First-principles data

Q: What does HSE06 on r²SCAN geometries give for an O atom (bonded to 1 In, 1 Ga and 1 Zn; 3.16 Å from the defect) at an O vacancy (charge 0; the missing O was bonded to 2 In and 1 Ga; nearest metals In at 1.3 Å, In at 1.9 Å, Ga at 2.6 Å, Zn at 3.1 Å and In at 3.9 Å) in amorphous In-Ga-Zn oxide (In:Ga:Zn = 4:1:1) (remark: such values missed their lab check; a learned potential made the glass)?
A: The quadrupole coupling C_Q of ¹⁷O is 4.85 MHz.

Q: What does HSE06 hybrid DFT give for F on O's site next to Y on Al's site in alpha-Al2O3 [R-3c] (charge 0, spin 1/2, about C1 symmetry, nucleus: Al with 6 O at 1.85 to 1.98 Å, 5.41 Å from the atom with the most spin) (remark: this charge is never the stable one; the isotropic part lacks core polarization)?
A: The principal ²⁷Al hyperfine value (smallest in size) is 21.8 MHz, the principal ²⁷Al hyperfine value (middle in size) is 21.8 MHz and the principal ²⁷Al hyperfine value (largest in size) is 25.3 MHz.

Q: What does rev-vdW-DF2 give for Ga_Al in NiAl(100) (Al termination, depth 5.7 Å)?
A: The height of Ga above the clean surface's top atoms is -5.73 Å, the displacement of Ga from the lattice site is 0.00 Å, the distance from Ga to the nearest Ni is 2.49 Å, the distance from Ga to the nearest Al is 2.88 Å, the Bader charge of Ga is 0.18 e and the largest displacement of a host atom is 0.01 Å.

Task: estimate the LC-ωPBE-D3(BJ)/SMD//B3LYP-D4 with no outer waters result for the aqueous conversion of [Ce(C4H4O4)(H2O)8]⁺ (capped square antiprismatic, doublet, ligand bound by 1 carboxyl O) to [Ce(C4H4O4)(H2O)7]⁺ (dodecahedral, doublet, ligand bound by 1 carboxyl O) (balanced by liquid water; ligand, in any protonation state: succinate) (remark: not checked against measurements).
Answer: standard Gibbs energy change at 25 °C 1.8 kJ/mol

Task: estimate the r²SCAN ΔSCF on HSE06 geometries result for a Hf atom (bonded to 6 O at 2.04 to 2.21 Å; 2.1 Å from the defect's centre; 4.0 Å into the orthorhombic Hf0.5Zr0.5O2 from the interface) at an O vacancy (charge 0; 4.5 Å into the orthorhombic Hf0.5Zr0.5O2 from the interface) in a stack of amorphous SiO2 with an orthorhombic Hf0.5Zr0.5O2(100) overlayer (remark: atoms' shifts narrowly missed their lab check; one small model of the interface; the alloy is an ordered stand-in; the frozen core made Hf's shifts 21% too large in test molecules).
Answer: core-level Hf 4f binding-energy shift (relative to the mean line inside the orthorhombic Hf0.5Zr0.5O2 without the defect) -0.63 eV

Task: estimate the r²SCAN with HSE06 band edges result for vanadium (V, which isn't a vacancy) on Dy's site in Dy2O3 [Ia-3] (on the 24d site with 6 O neighbours at a mean 2.28 Å, in the growth that favours it most, with chemical potentials relative to the elements of -0.04 eV for V and -2.58 eV for Dy) (remark: the guest's 4f shell is frozen; not checked against measurements).
Answer: formation energy with Fermi level in mid gap 1.07 eV

Task: estimate the r²SCAN+rVV10 result for a wurtzite-phase Ga0.67Sc0.33N(0001) layer between two tantalum (110) contacts held at the same potential (8 cation planes thick, ordered alloy with zigzag chains of the rarer cation, bcc Ta strained to fit the film, single domain) (remark: not checked against measurements).
Answer: mean out-of-plane polar cation-anion offset in the bulk 0.58 Å

Task: estimate the DFT (PBEsol) result for Sn at the coincidence interface of W(001) with TiN(001) (one solute atom per 0.80 nm², matched at 8:9 surface cells, rotated by 45°, TiN strained by -0.2% and -0.2%) (remark: not checked against measurements; an idealized interface, with no sites tried inside the TiN).
Answer: segregation energy from a substitutional site in bulk W (negative if bound) (most stable site) -1.72 eV

Q: What does r²SCAN+rVV10 give for the reaction CoCp(CO)2 → Co(C5H5)(CO)* + CO* (dissociative adsorption) on bare Ta(110) surface (1.23 nm² cell) (remark: not checked against measurements)?
A: The adsorption energy before reaction (negative if bound) is -6.79 eV, the reaction energy (from the separated reactants to the product) is -6.37 eV and the reaction energy (from the separated reactants to the product, at the best site found) is -6.99 eV.

Task: estimate the r²SCAN+rVV10 result for the reaction HCl(g) → HCl(surface, split or whole) on clean adatom/rest-atom reconstructed Si(111)-(2×2) after uptake of 3.9 HCl/nm² (1.53 nm² cell) (remark: this method missed its lab check on metals; a rebuilt layer, which a real surface needn't reach).
Answer: mean reaction energy (from zero up to this coverage) -2.74 eV and mean reaction energy (from 2.0 per nm² up to this coverage) -2.56 eV

Task: estimate the rev-vdW-DF2 result for SiH2SiH2* → 2 SiH2* on Si/Ti-terminated Ti5Si3(0001) (remark: this method missed its lab check; the program warned about an electronic state).
Answer: activation barrier from the adsorbed reactant 0.77 eV

Task: estimate the DFT (PBEsol) result for the band of the O-H stretch of hydrogen-bonded OH bonded to Si (the lower in wavenumber of 2 such; one mode per cell) at the reacting site after the step O-H* + SiMe3(OMe) → O-SiMe2(OMe)* + CH4 on (101)-oriented alpha-cristobalite SiO2 with 4.9 Q3 Si-OH surface sites per nm² (1.6 nm² cell) (remark: not checked against measurements; the product may have lower forms).
Answer: infrared intensity (per cell, field normal to the surface) 250 km/mol

Q: What does rev-vdW-DF2 give for an ordered monolayer of the amine C12H27N (R-NH2 → RNH2*, R = dodecyl) on bare rutile GeO2(110) (3.74 molecules per nm², 2 per cell) (remark: this kind of calculation missed its lab check; sensitive to the slab's thickness; such changes were mostly too negative)?
A: The change in work function on coating (the step in the vacuum level, with no band bending) is -3.23 eV.

Q: What does LC-ωPBE-D3(BJ)/SMD//B3LYP-D4 give for the aqueous cleavage of the Si-O bond of Si(OH)2F-OSi(OH)3 (a cluster model of SiO2) by water (helped by HF) (3 further explicit waters, etchant at 1 mol/L, associative path) (remark: this method missed its lab check)?
A: The Gibbs energy of the reactant complex relative to the separated reactants (25 °C) is 14.2 kJ/mol, the Gibbs energy of the first transition state relative to the separated reactants (Si-O forms and H transfer, 25 °C) is 59.1 kJ/mol, the Gibbs energy of the first intermediate relative to the separated reactants (adduct, 25 °C) is 45.3 kJ/mol, the Gibbs energy of the second transition state relative to the separated reactants (H transfer, 25 °C) is 58.1 kJ/mol, the Gibbs energy of the second intermediate relative to the separated reactants (adduct, 25 °C) is 54.6 kJ/mol and the Gibbs energy of the third transition state relative to the separated reactants (Si-O breaks, 25 °C) is 62.0 kJ/mol.

Q: What does RPBE//rev-vdW-DF2 give for SiHCl3 on Si-terminated MnP-type RhSi(011) (cell axes b < a < c) pre-covered with 20.2 Rh/nm² (1.58 nm² cell) (remark: the same calculation in rev-vdW-DF2 missed its lab check on clean surfaces; an adsorbed state may be short-lived; it may split as it lands)?
A: The adsorption energy (negative if bound) is 0.25 eV and the change in adsorption energy from the clean surface (positive if weaker) is 0.02 eV.

Q: What does r²SCAN+rVV10 give for a free-standing (110) film of 4 cation layers cut from rutile (P42/mnm) TiO2 (2×1 cell, with 1 × (3 O replaced by 2 N) on each face per 38 Å² cell) (remark: not checked against measurements)?
A: The mean bond length of N bound to 3 cations (inside the film) is 1.91 Å and the mean Bader charge of N bound to 3 cations (inside the film) is -1.34 e.

Task: estimate the r2SCAN meta-GGA result for InGaZnO4 (R3m) containing 1.4×10²¹ cm⁻³ of As_In defects (11.1% of In sites) (crystal with Ga and Zn in separate layers, periodic array of neutral dopants, at the undoped r2SCAN lattice, lowest competing form, site symmetry m) (remark: not checked against measurements).
Answer: energy relative to the preferred form with site symmetry m 0.04 eV, mean nearest-neighbor distance of As 2.177 Å, shortest nearest-neighbor distance of As 1.989 Å, longest nearest-neighbor distance of As 2.373 Å and displacement of As from the lattice site 0.07 Å

Task: estimate the r2SCAN meta-GGA result for S_i diffusion in NiSi [Pnma] (at rest S takes a site of Ni and pushes that atom out, at the highest saddle for diffusion within the (100) plane, S next to 4 Si and 3 Ni, host Ni displaced off the lattice sites).
Answer: shortest S-Si distance 2.09 Å, shortest S-Ni distance 2.15 Å and distance of S from the nearest ideal Ni site (a vacated one) 1.08 Å

Task: estimate the HSE06 (relaxed in HSE06) result for O interstitial in amorphous Ga-Zn-O (Ga:Zn = 5:1) (at a site where it rests at charge 0 as a peroxide ion, with O bonded to Ga at 2.00 Å, Zn at 2.32 Å, and O bonded to Ga at 1.89 Å, Ga at 1.93 Å) (remark: a learned potential made the glass; not checked against measurements, and a related check on crystals missed; one site in one model).
Answer: effective correlation energy U -0.46 eV

Task: estimate the HSE06 at r²SCAN's lattice result for the H_i-Na_Mg associate in periclase (MgO) (charge 0, Cs symmetry).
Answer: bond length H-O (at the defect) 0.961 Å, distance H···O (to the nearest acceptor that the defect's H faces) 2.273 Å and bond length Na-H (at the defect) 1.799 Å

Q: What does HSE06 on r²SCAN geometries give for an O atom (neighbours Ga at 1.85 Å (which has 4 O), Zn at 1.97 Å (4 O), Zn at 2.10 Å (4 O), In at 2.24 Å (6 O); 3.59 Å from the defect) at an O vacancy (charge 0; the missing O was bonded to 2 In and 2 Zn; nearest metals In at 1.8 Å, In at 1.9 Å, Zn at 2.0 Å, Zn at 2.6 Å and Ga at 3.7 Å) in amorphous In-Ga-Zn oxide (In:Ga:Zn = 5:1:6) (remark: such values missed their lab check; a learned potential made the glass)?
A: The quadrupole coupling C_Q of ¹⁷O is -2.55 MHz and the field-gradient asymmetry η is 0.43.

Task: estimate the binary-encounter-Bethe (BEB) theory on G0W0 levels//ωB97X-D3(BJ) result for gaseous AsO(OH) (name: hydroxooxoarsenic) (remark: not checked against measurements).
Answer: electron-impact ionization rate coefficient (Maxwellian electrons, kT = 2 eV) 1e-16 m³/s, electron-impact ionization rate coefficient (Maxwellian electrons, kT = 3 eV) 1e-15 m³/s, electron-impact ionization rate coefficient (Maxwellian electrons, kT = 5 eV) 7.6e-15 m³/s and electron-impact ionization rate coefficient (Maxwellian electrons, kT = 10 eV) 4.3e-14 m³/s

Q: What does PBEsol on HSE06 geometries give for the V_O-Y_Hf associate in HfO2 [Pca21] (charge +2, spin 1/2, on the O site with 3 Hf at a mean 2.10 Å, about C1 symmetry, nucleus: Hf with 7 O at 2.05 to 2.21 Å, 2.13 Å from the atom with the most spin) (remark: the electron may be partly the host's own)?
A: The net spin on the atom (in its Voronoi cell) is -0.012 electrons.

Task: estimate the LAK on r²SCAN geometries result for an O atom (bonded to 3 In; 3.24 Å from the defect) at interstitial H (charge -1; as a hydroxyl; nearest metals Zn at 2.4 Å, Zn at 2.4 Å, Zn at 2.5 Å, In at 2.5 Å and In at 3.1 Å) in amorphous oxide of In and Zn in the atomic ratio 5:1 (remark: such values missed their lab check; a learned potential made the glass; metals trap two of the electrons, and in HSE06 such forms are almost never as stable as charge +1; includes a lasting rearrangement of the glass; the sign means little, as η is near 1).
Answer: quadrupole coupling C_Q of ¹⁷O 3.53 MHz